{"formula": "ZrS3", "sg": "P21/m", "xc": "DFT (r2SCAN)", "one-dimensional √⟨u²⟩ for S at 0 K [pm]": 5.2, "one-dimensional √⟨u²⟩ for S at 300 K [pm]": 9.6, "one-dimensional √⟨u²⟩ for Zr at 0 K [pm]": 3.6, "one-dimensional √⟨u²⟩ for Zr at 300 K [pm]": 7.8}
{"formula": "Ag₂SiS₃", "sg": "P2₁/c", "xc": "DFT (r2SCAN)", "one-dimensional √⟨u²⟩ for Si at 0 K [pm]": 5.1, "one-dimensional √⟨u²⟩ for Si at 300 K [pm]": 11.3, "one-dimensional √⟨u²⟩ for S at 0 K [pm]": 5.7, "one-dimensional √⟨u²⟩ for S at 300 K [pm]": 13.2, "one-dimensional √⟨u²⟩ for Ag at 0 K [pm]": 5.7, "one-dimensional √⟨u²⟩ for Ag at 300 K [pm]": 19.1}
{"formula": "MgCdZn₂Te₄", "sg": "I-42m", "xc": "DFT (r2SCAN)", "one-dimensional √⟨u²⟩ for Te at 0 K [pm]": 4.1, "one-dimensional √⟨u²⟩ for Te at 300 K [pm]": 11.4}
{"formula": "YBi(PO₄)₂", "sg": "I-4m2", "xc": "DFT (r2SCAN)", "one-dimensional √⟨u²⟩ for Bi at 0 K [pm]": 3.0, "one-dimensional √⟨u²⟩ for Bi at 300 K [pm]": 7.0}
{"formula": "BaCuScTe₃", "sg": "Cmcm", "xc": "DFT (r2SCAN)", "one-dimensional √⟨u²⟩ for Ba at 0 K [pm]": 4.2, "one-dimensional √⟨u²⟩ for Ba at 300 K [pm]": 11.6}
{"formula": "AuGeAs", "sg": "C2", "xc": "DFT (r2SCAN)", "one-dimensional √⟨u²⟩ for Ge at 0 K [pm]": 4.0, "one-dimensional √⟨u²⟩ for Ge at 300 K [pm]": 8.7, "one-dimensional √⟨u²⟩ for As at 0 K [pm]": 3.9, "one-dimensional √⟨u²⟩ for As at 300 K [pm]": 8.4, "one-dimensional √⟨u²⟩ for Au at 0 K [pm]": 3.3, "one-dimensional √⟨u²⟩ for Au at 300 K [pm]": 8.5}
{"formula": "MgZn₂O₃", "sg": "Cc", "xc": "DFT (r2SCAN)", "one-dimensional √⟨u²⟩ for O at 0 K [pm]": 5.4, "one-dimensional √⟨u²⟩ for O at 300 K [pm]": 8.1, "one-dimensional √⟨u²⟩ for Mg at 0 K [pm]": 5.0, "one-dimensional √⟨u²⟩ for Mg at 300 K [pm]": 8.0, "one-dimensional √⟨u²⟩ for Zn at 0 K [pm]": 4.2, "one-dimensional √⟨u²⟩ for Zn at 300 K [pm]": 8.4}
{"formula": "rocksaline MgMoN₂", "xc": "DFT (r2SCAN)", "one-dimensional √⟨u²⟩ for N at 0 K [pm]": 4.7, "one-dimensional √⟨u²⟩ for N at 300 K [pm]": 5.5, "one-dimensional √⟨u²⟩ for Mg at 0 K [pm]": 4.6, "one-dimensional √⟨u²⟩ for Mg at 300 K [pm]": 5.9, "one-dimensional √⟨u²⟩ for Mo at 0 K [pm]": 2.6, "one-dimensional √⟨u²⟩ for Mo at 300 K [pm]": 3.8}
{"formula": "ScAl₇N₈", "sg": "Cm", "xc": "DFT (r2SCAN)", "one-dimensional √⟨u²⟩ for N at 0 K [pm]": 4.9, "one-dimensional √⟨u²⟩ for N at 300 K [pm]": 6.0, "one-dimensional √⟨u²⟩ for Al at 0 K [pm]": 4.2, "one-dimensional √⟨u²⟩ for Al at 300 K [pm]": 5.7, "one-dimensional √⟨u²⟩ for Sc at 0 K [pm]": 3.8, "one-dimensional √⟨u²⟩ for Sc at 300 K [pm]": 5.8}
{"formula": "Ba₂AlSbO₆", "sg": "Fm-3m", "xc": "DFT (r2SCAN)", "one-dimensional √⟨u²⟩ for Ba at 0 K [pm]": 3.2, "one-dimensional √⟨u²⟩ for Ba at 300 K [pm]": 6.3}
{"formula": "Ba2Zn2AsPO", "sg": "Cm", "xc": "DFT (r2SCAN)", "one-dimensional √⟨u²⟩ for O at 0 K [pm]": 6.6, "one-dimensional √⟨u²⟩ for O at 300 K [pm]": 10.5, "one-dimensional √⟨u²⟩ for P at 0 K [pm]": 5.2, "one-dimensional √⟨u²⟩ for P at 300 K [pm]": 9.1, "one-dimensional √⟨u²⟩ for Zn at 0 K [pm]": 4.6, "one-dimensional √⟨u²⟩ for Zn at 300 K [pm]": 9.9}
{"formula": "BeSnP₂", "sg": "I-42d", "xc": "DFT (r2SCAN)", "one-dimensional √⟨u²⟩ for Be at 0 K [pm]": 6.7, "one-dimensional √⟨u²⟩ for Be at 300 K [pm]": 9.0, "one-dimensional √⟨u²⟩ for P at 0 K [pm]": 4.7, "one-dimensional √⟨u²⟩ for P at 300 K [pm]": 7.8, "one-dimensional √⟨u²⟩ for Sn at 0 K [pm]": 3.6, "one-dimensional √⟨u²⟩ for Sn at 300 K [pm]": 7.9}